Simulation summary

crystal & space group & case & functional & average volume per atom [Å³/atom] \\
\hline
TaNb3N4 & Imm2, no. 44 & (001) plane strained biaxially by -2.4% & DFT (PBEsol) & 10 \\
GaB5N3Sb3 & C2, no. 5 & at a pressure of 1.5 GPa & PBE+D3(BJ) & 17 \\